Calculated properties

formula	symmetry	method	average spin moment per V atom including induced moments [μB]
V2Sc2O7	C2/m, no. 12	r2SCAN+U	1